Relaxed structures from a DFT study of the reaction Zn-O-H* + SiH3(NiPr2) → Zn-O-SiH3* + HNiPr2 (next cycle's ligand exchange; following O-H* + ZnMe2 → O-ZnMe* + CH4 and then O-ZnMe* + H2O → O-Zn(OH)* + CH4; the grafted Zn is bonded to one O and one OH of the surface) on α-cristobalite SiO2(101) with 4.9 single silanols per nm²

They can include metastable forms, forms that only their symmetry keeps from distorting, and reference structures, such as a clean host or a free molecule. Many lattices were held, and may come from another functional. Learned potentials proposed many of the starting structures, and made any amorphous part.

A slab (6 C, 33 H, 1 N, 65 O, 33 Si and 1 Zn atoms), relaxed in r2SCAN+rVV10 with the first 40 atoms held:
139
Lattice="12.8567 0 0 -2.0524 12.6918 0 0 0 27.5" pbc="T T F"
H 7.08 2.814 6
H 3.353 5.987 6
H -0.375 9.16 6
H 8.755 12.333 6
H 1.73 0.184 6.474
H 10.859 3.357 6.474
H 7.132 6.53 6.474
H 3.405 9.703 6.474
O 5.86 1.102 7.332
O 2.133 4.275 7.332
O 11.262 7.448 7.332
O 7.535 10.621 7.332
Si 6.589 2.542 7.355
Si 2.862 5.715 7.355
Si -0.866 8.888 7.355
Si 8.264 12.061 7.355
Si 2.254 0.294 7.843
O 9.266 0.518 7.774
Si 11.383 3.467 7.843
O 5.539 3.691 7.774
Si 7.656 6.64 7.843
O 1.812 6.864 7.774
Si 3.929 9.813 7.843
O 10.942 10.037 7.774
O 0 2.816 7.898
O 9.129 5.989 7.898
O 5.402 9.162 7.898
O 1.675 12.335 7.898
Si 5.232 0.017 8.345
O 2.383 1.84 8.29
Si 1.505 3.19 8.345
O 11.512 5.013 8.29
Si 10.634 6.363 8.345
O 7.785 8.186 8.29
Si 6.907 9.536 8.345
O 4.058 11.358 8.29
O 7.806 2.577 8.414
O 4.078 5.75 8.414
O 0.351 8.923 8.414
O 9.48 12.096 8.414
Si 9.11 1.722 8.846
O 10.407 2.681 8.866
Si 5.38 4.894 8.853
O 6.681 5.851 8.865
Si 1.649 8.064 8.857
O 2.954 9.019 8.866
Si 10.781 11.237 8.857
O -0.775 12.195 8.865
O 5.279 0.627 9.84
O 1.514 3.825 9.827
O 10.639 7 9.828
O 6.883 10.187 9.826
O 8.939 1.135 10.34
O 5.208 4.321 10.352
O 1.445 7.485 10.35
O 10.586 10.661 10.354
Si 4.511 0.439 11.24
O -0.018 2.205 11.235
Si 0.812 3.6 11.257
O 9.1 5.405 11.254
Si 9.935 6.797 11.259
O 5.4 8.556 11.259
Si 6.195 9.966 11.266
O 1.644 11.738 11.263
O 3.561 1.714 11.497
O -0.19 4.834 11.561
O 8.946 8.034 11.57
O 5.167 11.175 11.608
Si 9.359 1.397 11.879
Si 5.614 4.565 11.901
Si 1.882 7.734 11.894
Si 11.043 10.892 11.896
O 10.81 0.791 12.233
O 9.465 2.973 12.214
O 7.078 3.958 12.236
O 3.346 7.108 12.172
O 2.003 9.298 12.239
O -0.361 10.272 12.184
O -1.715 12.47 12.233
O 5.736 6.137 12.251
Si 12.375 1.156 12.39
O 1.943 3.591 12.41
Si 8.633 4.343 12.392
O 11.079 6.783 12.405
Si 4.888 7.505 12.393
O 7.36 9.992 12.389
O 5.62 0.426 12.462
Si 1.19 10.69 12.453
Si 3.293 2.744 12.746
Si -0.435 5.934 12.726
Si 8.693 9.14 12.731
O 8.242 0.655 12.782
O 4.53 3.805 12.82
O 0.815 6.951 12.835
O 9.953 10.145 12.839
Si 4.967 12.3 12.755
O -0.185 1.829 13.849
O 8.927 4.989 13.867
O 5.102 8.171 13.865
O 1.513 11.302 13.884
H 0.747 1.796 14.119
O 3.102 1.921 14.096
H 9.866 5.006 14.115
O -0.781 5.168 14.129
O 8.346 8.39 14.139
H -0.402 4.287 14.243
H 6.022 8.264 14.152
O 4.815 11.663 14.24
H 8.73 7.516 14.275
H 4.463 10.766 14.3
Zn 4.09 0.295 14.355
H 7.503 2.219 14.756
H 9.238 2.047 15.05
H 5.36 3.752 15.231
C 8.248 1.932 15.503
H 6.709 4.849 15.509
H 8.109 0.871 15.737
H 4.233 1.988 15.839
C 5.768 4.484 15.931
O 4.809 1.216 15.979
H 5.077 5.331 15.964
H 5.678 1.607 16.32
H 8.217 3.839 16.433
C 8.118 2.795 16.744
N 6.746 2.648 17.326
H 10.205 2.697 17.265
C 5.952 3.913 17.335
C 9.238 2.516 17.741
H 4.961 3.629 17.714
H 7.521 5.286 17.951
H 9.236 1.472 18.072
C 6.529 4.964 18.28
H 5.887 5.848 18.301
H 7.016 0.262 18.388
H 9.166 3.159 18.621
Si 6.528 1.618 18.726
H 5.071 1.593 18.985
H 6.616 4.582 19.301
H 7.214 2.07 19.964

A slab (6 C, 33 H, 1 N, 65 O, 33 Si and 1 Zn atoms), relaxed in r2SCAN+rVV10 with the first 40 atoms held:
139
Lattice="12.8567 0 0 -2.0524 12.6918 0 0 0 27.5" pbc="T T F"
H 7.08 2.814 6
H 3.353 5.987 6
H -0.375 9.16 6
H 8.755 12.333 6
H 1.73 0.184 6.474
H 10.859 3.357 6.474
H 7.132 6.53 6.474
H 3.405 9.703 6.474
O 5.86 1.102 7.332
O 2.133 4.275 7.332
O 11.262 7.448 7.332
O 7.535 10.621 7.332
Si 6.589 2.542 7.355
Si 2.862 5.715 7.355
Si -0.866 8.888 7.355
Si 8.264 12.061 7.355
Si 2.254 0.294 7.843
O 9.266 0.518 7.774
Si 11.383 3.467 7.843
O 5.539 3.691 7.774
Si 7.656 6.64 7.843
O 1.812 6.864 7.774
Si 3.929 9.813 7.843
O 10.942 10.037 7.774
O 0 2.816 7.898
O 9.129 5.989 7.898
O 5.402 9.162 7.898
O 1.675 12.335 7.898
Si 5.232 0.017 8.345
O 2.383 1.84 8.29
Si 1.505 3.19 8.345
O 11.512 5.013 8.29
Si 10.634 6.363 8.345
O 7.785 8.186 8.29
Si 6.907 9.536 8.345
O 4.058 11.358 8.29
O 7.806 2.577 8.414
O 4.078 5.75 8.414
O 0.351 8.923 8.414
O 9.48 12.096 8.414
Si 9.11 1.722 8.847
O 10.408 2.68 8.867
Si 5.378 4.893 8.858
O 6.682 5.848 8.866
Si 1.65 8.065 8.858
O 2.955 9.019 8.865
Si 10.778 11.237 8.854
O -0.775 12.191 8.866
O 5.269 0.626 9.843
O 1.522 3.835 9.82
O 10.648 7 9.827
O 6.909 10.182 9.824
O 8.943 1.142 10.346
O 10.545 10.665 10.345
O 5.197 4.334 10.365
O 1.449 7.497 10.358
O 0.056 2.166 11.229
O 9.147 5.363 11.24
O 5.446 8.507 11.228
Si 4.548 0.405 11.266
Si 0.841 3.587 11.255
Si 9.957 6.768 11.259
Si 6.228 9.924 11.258
O 1.685 11.701 11.271
O 3.585 1.663 11.571
O -0.189 4.793 11.575
O 8.949 7.986 11.584
O 5.19 11.12 11.604
Si 9.392 1.376 11.883
Si 5.626 4.546 11.916
Si 1.894 7.726 11.902
Si 11.043 10.859 11.877
O -0.36 10.213 12.078
O 10.856 0.783 12.2
O 7.1 3.943 12.202
O 3.366 7.109 12.16
O 9.48 2.944 12.255
O 5.742 6.113 12.303
O 2.008 9.282 12.29
O -1.687 12.428 12.253
Si 12.422 1.13 12.385
O 1.989 3.613 12.389
Si 8.652 4.323 12.387
O 11.104 6.765 12.401
Si 4.909 7.494 12.385
O 7.382 9.956 12.39
Si 1.162 10.664 12.44
O 5.686 0.386 12.451
Si -0.418 5.907 12.731
Si 8.712 9.1 12.739
Si 5.012 12.257 12.737
O 8.304 0.593 12.789
Si 3.306 2.738 12.776
O 0.841 6.912 12.834
O 9.974 10.103 12.837
O 4.571 3.763 12.852
O -0.147 1.818 13.839
O 5.131 8.223 13.832
O 8.924 4.999 13.853
O 1.351 11.299 13.881
H 0.791 1.831 14.098
O 3.01 1.969 14.145
H 9.858 5.015 14.116
O -0.77 5.155 14.139
H 6.05 8.242 14.142
O 8.36 8.361 14.151
H 4.725 10.61 14.226
O 4.883 11.565 14.219
H -0.399 4.271 14.261
H 8.718 7.474 14.278
Zn 3.766 0.305 14.445
H 7.107 2.105 14.71
H 8.817 2.446 14.981
H 3.889 12.479 15.431
C 7.911 2.058 15.451
H 8.097 1.009 15.704
H 4.311 3.155 15.704
O 5.202 0.32 15.794
H 5.434 4.519 15.824
H 5.591 1.138 16.251
H 7.297 3.88 16.347
C 4.698 3.925 16.374
H 3.87 4.594 16.625
C 7.559 2.873 16.683
H 9.576 3.507 17.1
N 6.336 2.313 17.345
C 8.759 2.997 17.618
C 5.281 3.328 17.648
H 9.135 2.014 17.921
H 7.442 0.045 18.064
H 4.479 2.767 18.147
H 6.53 5.04 18.142
H 8.519 3.566 18.518
Si 6.562 1.109 18.599
C 5.755 4.421 18.604
H 5.219 0.566 18.901
H 4.921 5.079 18.86
H 6.156 4.004 19.532
H 7.156 1.621 19.861

A slab (6 C, 33 H, 1 N, 65 O, 33 Si and 1 Zn atoms), relaxed in r2SCAN+rVV10 with the first 40 atoms held:
139
Lattice="12.8567 0 0 -2.0524 12.6918 0 0 0 27.5" pbc="T T F"
H 7.08 2.814 6
H 3.353 5.987 6
H -0.375 9.16 6
H 8.755 12.333 6
H 1.73 0.184 6.474
H 10.859 3.357 6.474
H 7.132 6.53 6.474
H 3.405 9.703 6.474
O 5.86 1.102 7.332
O 2.133 4.275 7.332
O 11.262 7.448 7.332
O 7.535 10.621 7.332
Si 6.589 2.542 7.355
Si 2.862 5.715 7.355
Si -0.866 8.888 7.355
Si 8.264 12.061 7.355
Si 2.254 0.294 7.843
O 9.266 0.518 7.774
Si 11.383 3.467 7.843
O 5.539 3.691 7.774
Si 7.656 6.64 7.843
O 1.812 6.864 7.774
Si 3.929 9.813 7.843
O 10.942 10.037 7.774
O 0 2.816 7.898
O 9.129 5.989 7.898
O 5.402 9.162 7.898
O 1.675 12.335 7.898
Si 5.232 0.017 8.345
O 2.383 1.84 8.29
Si 1.505 3.19 8.345
O 11.512 5.013 8.29
Si 10.634 6.363 8.345
O 7.785 8.186 8.29
Si 6.907 9.536 8.345
O 4.058 11.358 8.29
O 7.806 2.577 8.414
O 4.078 5.75 8.414
O 0.351 8.923 8.414
O 9.48 12.096 8.414
Si 5.379 4.896 8.848
Si 9.108 1.72 8.851
O 10.408 2.677 8.867
O 6.682 5.85 8.866
Si 1.649 8.064 8.859
O 2.955 9.017 8.865
Si 10.776 11.237 8.854
O -0.775 12.189 8.866
O 5.276 0.621 9.843
O 1.534 3.81 9.835
O 10.666 7.013 9.819
O 6.905 10.181 9.826
O 5.189 4.327 10.346
O 10.525 10.669 10.344
O 8.923 1.149 10.352
O 1.453 7.484 10.355
O 0.07 2.125 11.233
O 9.198 5.337 11.199
O 5.448 8.517 11.244
O 1.714 11.661 11.248
Si 4.562 0.372 11.266
Si 0.868 3.539 11.275
Si 9.987 6.754 11.251
Si 6.239 9.931 11.269
O 3.577 1.615 11.574
O -0.159 4.745 11.607
O 8.959 7.949 11.593
O 5.222 11.135 11.634
Si 9.382 1.369 11.889
Si 5.65 4.543 11.879
Si 1.907 7.701 11.899
Si 11.043 10.834 11.872
O -0.355 10.185 12.018
O 7.129 3.944 12.135
O 3.382 7.084 12.149
O 10.843 0.747 12.167
O 9.505 2.936 12.267
O 5.763 6.105 12.279
O 2.015 9.254 12.29
O -1.694 12.396 12.281
Si 12.404 1.095 12.38
O 2.009 3.536 12.422
Si 8.678 4.319 12.351
O 11.137 6.741 12.389
Si 4.921 7.481 12.383
O 7.407 9.939 12.387
Si 1.161 10.635 12.41
O 5.684 0.371 12.458
Si -0.395 5.878 12.741
Si 8.723 9.069 12.743
O 8.291 0.622 12.822
Si 3.359 2.694 12.779
O 4.606 3.746 12.816
O 0.868 6.879 12.838
O 9.996 10.057 12.839
Si 5.014 12.259 12.782
O -0.214 1.797 13.838
O 8.92 5.024 13.811
O 5.136 8.169 13.849
O 1.295 11.27 13.852
H 9.845 5.024 14.106
H 6.059 8.231 14.142
H 0.699 1.767 14.16
O 3.198 1.966 14.192
O -0.754 5.146 14.159
O 8.361 8.329 14.151
H 6.247 2.45 14.253
H -0.442 4.238 14.262
H 8.693 7.429 14.264
H 4.7 10.629 14.265
O 4.868 11.58 14.255
Zn 3.8 0.206 14.522
H 7.838 2.94 14.839
H 2.939 4.346 15.006
C 6.883 2.503 15.138
H 4.36 5.393 15.177
H 7.079 1.491 15.496
H 4.445 2.702 15.596
C 3.507 4.958 15.707
H 6.248 4.409 15.854
H 2.867 5.784 16.026
O 4.876 0.447 16.093
C 6.284 3.379 16.227
H 3.548 12.508 16.17
N 4.839 2.996 16.504
C 3.941 4.158 16.927
H 8.163 3.644 17.201
H 3.063 3.666 17.36
C 7.157 3.314 17.472
H 3.122 1.117 17.563
Si 4.566 1.46 17.649
H 5.392 5.637 17.594
H 7.238 2.284 17.832
C 4.542 5.071 17.981
H 5.588 0.559 18.271
H 6.803 3.936 18.29
H 3.775 5.795 18.265
H 4.489 2.401 18.834
H 4.839 4.529 18.877

A slab (6 C, 33 H, 1 N, 65 O, 33 Si and 1 Zn atoms), relaxed in r2SCAN+rVV10 with the first 40 atoms held:
139
Lattice="12.8567 0 0 -2.0524 12.6918 0 0 0 27.5" pbc="T T F"
H 7.08 2.814 6
H 3.353 5.987 6
H -0.375 9.16 6
H 8.755 12.333 6
H 1.73 0.184 6.474
H 10.859 3.357 6.474
H 7.132 6.53 6.474
H 3.405 9.703 6.474
O 5.86 1.102 7.332
O 2.133 4.275 7.332
O 11.262 7.448 7.332
O 7.535 10.621 7.332
Si 6.589 2.542 7.355
Si 2.862 5.715 7.355
Si -0.866 8.888 7.355
Si 8.264 12.061 7.355
Si 2.254 0.294 7.843
O 9.266 0.518 7.774
Si 11.383 3.467 7.843
O 5.539 3.691 7.774
Si 7.656 6.64 7.843
O 1.812 6.864 7.774
Si 3.929 9.813 7.843
O 10.942 10.037 7.774
O 0 2.816 7.898
O 9.129 5.989 7.898
O 5.402 9.162 7.898
O 1.675 12.335 7.898
Si 5.232 0.017 8.345
O 2.383 1.84 8.29
Si 1.505 3.19 8.345
O 11.512 5.013 8.29
Si 10.634 6.363 8.345
O 7.785 8.186 8.29
Si 6.907 9.536 8.345
O 4.058 11.358 8.29
O 7.806 2.577 8.414
O 4.078 5.75 8.414
O 0.351 8.923 8.414
O 9.48 12.096 8.414
Si 5.38 4.896 8.849
Si 9.108 1.72 8.852
O 10.408 2.677 8.866
O 6.681 5.851 8.865
Si 1.649 8.065 8.857
O 2.954 9.019 8.865
Si 10.778 11.238 8.855
O -0.774 12.191 8.866
O 5.266 0.625 9.842
O 1.527 3.822 9.828
O 10.653 7.005 9.824
O 6.912 10.184 9.822
O 5.2 4.327 10.349
O 8.924 1.149 10.352
O 1.449 7.487 10.353
O 10.551 10.676 10.352
O 0.053 2.15 11.23
O 9.162 5.363 11.237
O 5.427 8.547 11.243
Si 4.561 0.4 11.272
Si 0.843 3.568 11.262
Si 9.968 6.77 11.259
Si 6.23 9.955 11.262
O 1.691 11.698 11.284
O 3.582 1.653 11.569
O -0.181 4.777 11.584
O 8.958 7.985 11.584
O 5.22 11.173 11.595
Si 9.375 1.381 11.891
Si 5.649 4.567 11.885
Si 1.904 7.707 11.895
Si 11.044 10.859 11.887
O 3.377 7.09 12.144
O -0.355 10.217 12.084
O 10.838 0.761 12.174
O 7.111 3.947 12.18
O 9.498 2.951 12.254
O 5.771 6.134 12.255
O 2.016 9.265 12.279
O -1.692 12.427 12.285
Si 12.394 1.121 12.382
O 1.985 3.574 12.407
Si 8.663 4.325 12.384
O 11.123 6.766 12.393
Si 4.915 7.5 12.377
O 7.392 9.961 12.386
Si 1.175 10.645 12.435
O 5.687 0.396 12.453
Si -0.41 5.898 12.734
Si 8.712 9.097 12.74
O 8.287 0.638 12.826
Si 3.34 2.746 12.755
O 4.575 3.801 12.817
O 0.857 6.895 12.833
O 9.981 10.093 12.842
Si 5.013 12.272 12.771
O -0.223 1.828 13.838
O 5.115 8.182 13.846
O 8.909 5.003 13.851
O 1.376 11.251 13.894
H 0.694 1.84 14.147
O -0.76 5.156 14.146
H 6.032 8.255 14.15
O 8.352 8.355 14.147
O 3.148 2.013 14.168
H 9.831 4.993 14.153
H 4.627 10.632 14.23
O 4.884 11.562 14.222
H -0.438 4.252 14.254
H 8.702 7.466 14.28
Zn 3.639 0.262 14.472
H 6.035 2.591 14.476
H 3.57 4.856 15.074
H 6.201 1.027 15.324
H 7.535 2.169 15.304
C 6.446 2.092 15.357
H 4.121 2.678 15.708
H 5.147 5.304 15.737
C 4.091 5.156 15.986
H 3.69 6.124 16.298
O 4.093 0.229 16.435
C 5.95 2.726 16.647
N 4.443 2.784 16.678
H 6.306 3.762 16.652
H 1.92 12.001 16.708
H 2.127 1.996 17.134
C 3.909 4.127 17.096
H 2.833 3.967 17.235
Si 3.298 1.235 17.633
H 7.624 2.071 17.811
H 6.258 0.959 17.865
C 6.534 2.017 17.86
H 2.6 0.006 18.198
H 5.547 4.854 18.338
C 4.484 4.613 18.417
H 3.965 5.529 18.707
H 6.213 2.462 18.801
H 3.91 1.719 18.891
H 4.349 3.883 19.216

A slab (6 C, 33 H, 1 N, 65 O, 33 Si and 1 Zn atoms), relaxed in r2SCAN+rVV10 with the first 40 atoms held:
139
Lattice="12.8567 0 0 -2.0524 12.6918 0 0 0 27.5" pbc="T T F"
H 7.08 2.814 6
H 3.353 5.987 6
H -0.375 9.16 6
H 8.755 12.333 6
H 1.73 0.184 6.474
H 10.859 3.357 6.474
H 7.132 6.53 6.474
H 3.405 9.703 6.474
O 5.86 1.102 7.332
O 2.133 4.275 7.332
O 11.262 7.448 7.332
O 7.535 10.621 7.332
Si 6.589 2.542 7.355
Si 2.862 5.715 7.355
Si -0.866 8.888 7.355
Si 8.264 12.061 7.355
Si 2.254 0.294 7.843
O 9.266 0.518 7.774
Si 11.383 3.467 7.843
O 5.539 3.691 7.774
Si 7.656 6.64 7.843
O 1.812 6.864 7.774
Si 3.929 9.813 7.843
O 10.942 10.037 7.774
O 0 2.816 7.898
O 9.129 5.989 7.898
O 5.402 9.162 7.898
O 1.675 12.335 7.898
Si 5.232 0.017 8.345
O 2.383 1.84 8.29
Si 1.505 3.19 8.345
O 11.512 5.013 8.29
Si 10.634 6.363 8.345
O 7.785 8.186 8.29
Si 6.907 9.536 8.345
O 4.058 11.358 8.29
O 7.806 2.577 8.414
O 4.078 5.75 8.414
O 0.351 8.923 8.414
O 9.48 12.096 8.414
Si 9.109 1.721 8.852
O 10.409 2.678 8.866
Si 5.378 4.895 8.855
O 6.682 5.848 8.865
Si 1.649 8.064 8.858
O 2.954 9.019 8.865
Si 10.776 11.236 8.853
O -0.774 12.189 8.867
O 5.274 0.619 9.846
O 1.526 3.821 9.828
O 10.665 7.018 9.816
O 6.91 10.181 9.826
O 10.522 10.666 10.341
O 8.936 1.154 10.356
O 5.188 4.341 10.361
O 1.452 7.484 10.353
O 0.088 2.127 11.239
O 9.2 5.327 11.181
Si 9.979 6.749 11.243
O 5.452 8.496 11.221
Si 4.559 0.376 11.269
Si 0.859 3.555 11.268
Si 6.242 9.91 11.263
O 1.702 11.67 11.261
O 3.584 1.623 11.588
O -0.178 4.75 11.601
O 8.944 7.94 11.581
O 5.212 11.107 11.63
Si 9.394 1.373 11.895
Si 5.648 4.546 11.902
Si 1.903 7.7 11.897
Si 11.035 10.828 11.87
O -0.362 10.178 12.019
O 7.13 3.954 12.146
O 3.379 7.089 12.146
O 10.859 0.766 12.187
O 9.494 2.937 12.284
O 5.755 6.107 12.313
O 2.012 9.255 12.287
O -1.692 12.39 12.279
Si 12.424 1.1 12.391
O 2.014 3.582 12.399
Si 8.68 4.329 12.354
O 11.129 6.752 12.38
Si 4.918 7.486 12.383
O 7.4 9.925 12.39
Si 1.151 10.628 12.411
O 5.688 0.359 12.461
Si -0.408 5.886 12.736
Si 8.719 9.052 12.742
O 8.307 0.59 12.808
Si 3.339 2.72 12.777
O 4.608 3.738 12.836
O 0.862 6.879 12.831
O 9.987 10.049 12.833
Si 5.022 12.246 12.758
O -0.162 1.793 13.846
O 8.94 5.076 13.787
O 5.135 8.23 13.824
O 1.292 11.258 13.861
H 0.767 1.816 14.124
H 9.86 5.052 14.097
O 8.369 8.304 14.147
O 3.091 1.977 14.174
O -0.778 5.165 14.154
H 8.664 7.387 14.237
H 6.043 8.204 14.162
H 4.802 10.576 14.229
O 4.862 11.544 14.236
H -0.417 4.282 14.305
Zn 3.698 0.256 14.418
H 6.635 2.197 14.35
H 8.148 2.934 14.888
H 3.867 5.287 14.902
H 6.294 4.532 15.124
C 7.169 2.587 15.221
H 4.681 2.782 15.394
H 3.806 12.274 15.419
O 5.126 0.12 15.806
H 7.326 1.771 15.932
C 6.39 3.722 15.871
C 3.953 5.445 15.981
N 5.07 3.187 16.241
H 4.838 6.064 16.161
H 3.082 6.019 16.309
H 3.092 3.578 16.54
C 4.029 4.117 16.735
H 8.184 4.51 16.754
C 7.161 4.278 17.06
H 6.719 5.197 17.448
Si 5.039 0.4 17.464
H 3.741 1.056 17.697
H 7.197 3.545 17.872
H 6.205 1.128 17.99
H 2.967 11.74 18.081
C 4.107 4.335 18.243
H 4.951 4.966 18.527
H 3.196 4.827 18.596
H 4.207 3.381 18.766

A slab (6 C, 33 H, 1 N, 65 O, 33 Si and 1 Zn atoms), relaxed in r2SCAN+rVV10 with the first 40 atoms held:
139
Lattice="12.8567 0 0 -2.0524 12.6918 0 0 0 27.5" pbc="T T F"
H 7.08 2.814 6
H 3.353 5.987 6
H -0.375 9.16 6
H 8.755 12.333 6
H 1.73 0.184 6.474
H 10.859 3.357 6.474
H 7.132 6.53 6.474
H 3.405 9.703 6.474
O 5.86 1.102 7.332
O 2.133 4.275 7.332
O 11.262 7.448 7.332
O 7.535 10.621 7.332
Si 6.589 2.542 7.355
Si 2.862 5.715 7.355
Si -0.866 8.888 7.355
Si 8.264 12.061 7.355
Si 2.254 0.294 7.843
O 9.266 0.518 7.774
Si 11.383 3.467 7.843
O 5.539 3.691 7.774
Si 7.656 6.64 7.843
O 1.812 6.864 7.774
Si 3.929 9.813 7.843
O 10.942 10.037 7.774
O 0 2.816 7.898
O 9.129 5.989 7.898
O 5.402 9.162 7.898
O 1.675 12.335 7.898
Si 5.232 0.017 8.345
O 2.383 1.84 8.29
Si 1.505 3.19 8.345
O 11.512 5.013 8.29
Si 10.634 6.363 8.345
O 7.785 8.186 8.29
Si 6.907 9.536 8.345
O 4.058 11.358 8.29
O 7.806 2.577 8.414
O 4.078 5.75 8.414
O 0.351 8.923 8.414
O 9.48 12.096 8.414
Si 9.109 1.721 8.851
O 10.41 2.678 8.867
Si 5.378 4.895 8.855
O 6.683 5.848 8.866
Si 1.649 8.064 8.858
O 2.955 9.018 8.866
Si 10.776 11.236 8.854
O -0.774 12.189 8.868
O 5.272 0.617 9.848
O 1.526 3.82 9.829
O 10.666 7.017 9.817
O 6.913 10.18 9.826
O 10.524 10.667 10.343
O 8.931 1.155 10.355
O 5.187 4.342 10.361
O 1.45 7.486 10.354
O 0.089 2.123 11.237
O 9.203 5.322 11.18
Si 9.981 6.745 11.244
O 5.453 8.492 11.216
Si 4.559 0.373 11.271
Si 0.861 3.551 11.269
Si 6.242 9.906 11.261
O 1.701 11.667 11.266
O 3.585 1.619 11.593
O -0.176 4.746 11.604
O 8.945 7.935 11.583
O 5.211 11.102 11.626
Si 9.391 1.369 11.893
Si 5.647 4.547 11.902
Si 1.901 7.699 11.899
Si 11.033 10.826 11.874
O -0.364 10.176 12.027
O 7.129 3.954 12.146
O 3.378 7.089 12.145
O 10.856 0.761 12.18
O 9.491 2.932 12.288
O 5.753 6.107 12.316
O 2.009 9.253 12.295
O -1.696 12.388 12.286
Si 12.42 1.098 12.388
O 2.013 3.575 12.403
Si 8.679 4.326 12.353
O 11.13 6.748 12.382
Si 4.917 7.487 12.38
O 7.398 9.919 12.391
Si 1.15 10.627 12.418
O 5.69 0.355 12.462
Si -0.406 5.881 12.738
Si 8.717 9.047 12.743
O 8.308 0.582 12.807
Si 3.341 2.717 12.782
O 4.608 3.738 12.837
O 0.862 6.876 12.833
O 9.984 10.045 12.835
Si 5.022 12.24 12.756
O -0.179 1.797 13.842
O 8.939 5.076 13.785
O 5.134 8.237 13.818
O 1.292 11.258 13.867
H 0.747 1.817 14.13
H 9.859 5.055 14.094
O 8.366 8.297 14.147
O 3.101 1.978 14.182
O -0.775 5.159 14.156
H 8.654 7.377 14.23
H 6.04 8.208 14.16
H 4.804 10.564 14.221
O 4.863 11.533 14.233
H 6.659 2.169 14.34
H -0.429 4.269 14.295
Zn 3.705 0.256 14.424
H 8.185 2.889 14.865
H 3.923 5.302 14.903
H 6.353 4.511 15.105
C 7.204 2.557 15.206
H 4.718 2.786 15.387
H 3.815 12.261 15.41
O 5.139 0.109 15.805
H 7.355 1.742 15.919
C 6.442 3.704 15.855
C 4.032 5.459 15.98
H 4.931 6.06 16.145
N 5.118 3.186 16.232
H 3.178 6.051 16.323
H 3.149 3.604 16.546
C 4.095 4.13 16.733
H 8.25 4.47 16.728
C 7.224 4.255 17.038
H 6.797 5.183 17.422
Si 5.078 0.392 17.463
H 3.787 1.055 17.715
H 7.253 3.527 17.855
H 6.254 1.119 17.968
H 3.014 11.735 18.087
C 4.188 4.347 18.241
H 5.039 4.972 18.518
H 3.284 4.845 18.603
H 4.286 3.392 18.762

A slab (6 C, 33 H, 1 N, 65 O, 33 Si and 1 Zn atoms), relaxed in r2SCAN+rVV10 with the first 40 atoms held:
139
Lattice="12.8567 0 0 -2.0524 12.6918 0 0 0 27.5" pbc="T T F"
H 7.08 2.814 6
H 3.353 5.987 6
H -0.375 9.16 6
H 8.755 12.333 6
H 1.73 0.184 6.474
H 10.859 3.357 6.474
H 7.132 6.53 6.474
H 3.405 9.703 6.474
O 5.86 1.102 7.332
O 2.133 4.275 7.332
O 11.262 7.448 7.332
O 7.535 10.621 7.332
Si 6.589 2.542 7.355
Si 2.862 5.715 7.355
Si -0.866 8.888 7.355
Si 8.264 12.061 7.355
Si 2.254 0.294 7.843
O 9.266 0.518 7.774
Si 11.383 3.467 7.843
O 5.539 3.691 7.774
Si 7.656 6.64 7.843
O 1.812 6.864 7.774
Si 3.929 9.813 7.843
O 10.942 10.037 7.774
O 0 2.816 7.898
O 9.129 5.989 7.898
O 5.402 9.162 7.898
O 1.675 12.335 7.898
Si 5.232 0.017 8.345
O 2.383 1.84 8.29
Si 1.505 3.19 8.345
O 11.512 5.013 8.29
Si 10.634 6.363 8.345
O 7.785 8.186 8.29
Si 6.907 9.536 8.345
O 4.058 11.358 8.29
O 7.806 2.577 8.414
O 4.078 5.75 8.414
O 0.351 8.923 8.414
O 9.48 12.096 8.414
Si 9.111 1.723 8.845
O 10.408 2.682 8.866
Si 5.377 4.89 8.856
O 6.68 5.848 8.864
Si 1.649 8.063 8.854
O 2.954 9.017 8.864
Si 10.781 11.237 8.854
O -0.777 12.196 8.865
O 5.213 0.676 9.819
O 1.516 3.847 9.813
O 10.693 7.017 9.813
O 6.885 10.166 9.842
O 8.964 1.144 10.349
O 1.448 7.457 10.336
O 10.578 10.654 10.346
O 5.209 4.297 10.353
O 9.183 5.37 11.184
Si 9.988 6.778 11.231
Si 4.55 0.445 11.274
O 0.103 2.185 11.275
Si 0.866 3.616 11.263
O 5.452 8.543 11.32
Si 6.25 9.95 11.315
O 1.743 11.712 11.287
O 8.976 7.997 11.528
O -0.18 4.808 11.584
O 3.55 1.657 11.656
O 5.267 11.167 11.717
Si 9.444 1.391 11.871
Si 5.67 4.528 11.89
Si 1.93 7.699 11.866
Si -1.752 10.854 11.869
O 3.387 7.042 12.107
O -0.297 10.216 12.076
O 10.902 0.784 12.202
O 9.55 2.965 12.232
O 7.154 3.934 12.168
O 5.792 6.1 12.226
O 2.076 9.26 12.196
O -1.643 12.423 12.234
Si 8.702 4.334 12.336
O 5.759 0.497 12.361
Si 12.472 1.121 12.402
O 2.035 3.688 12.368
O 11.114 6.779 12.393
Si 4.916 7.45 12.398
O 7.446 9.948 12.418
Si 1.241 10.638 12.428
Si -0.399 5.936 12.727
Si 8.781 9.082 12.713
O 8.38 0.639 12.827
Si 3.321 2.794 12.804
O 0.864 6.932 12.824
O 10.035 10.093 12.833
Si 5.031 12.344 12.808
O 4.638 3.751 12.861
O 8.986 5.038 13.793
O -0.122 1.752 13.885
O 5.071 8.028 13.909
O 1.443 11.216 13.886
H 9.926 5.06 14.043
O -0.768 5.212 14.149
H 8.759 7.352 14.139
O 8.52 8.289 14.117
H 0.815 1.781 14.159
O 2.896 2.184 14.227
H 5.973 8.2 14.204
O 4.731 11.882 14.317
H -0.289 4.401 14.358
H 7.121 1.941 14.637
H 7.515 11.813 14.609
Zn 2.819 12.162 14.649
H 9.565 1.457 14.934
H 3.54 1.714 14.867
H 8.023 3.364 15.149
H 5.67 12.533 15.399
C 7.696 2.37 15.46
H 7.644 9.607 15.664
H 5.972 10.19 15.711
C 7.497 11.734 15.702
H 11.383 0.221 15.849
O 4.52 0.929 15.762
C 8.917 1.537 15.812
H 5.284 1.498 15.884
H 9.526 11.17 15.882
N 8.503 0.097 16.11
C 6.982 10.361 16.092
C 8.893 11.99 16.232
H 7.048 2.505 16.332
H 10.06 3.151 16.611
C 9.685 2.184 16.956
H 6.994 10.216 17.178
H 10.538 1.598 17.291
H 8.926 11.99 17.325
H 4.762 11.407 17.638
Si 5.695 12.538 17.749
H 9.033 2.382 17.813
H 7.021 1.083 18.08
H 6.77 12.283 18.727
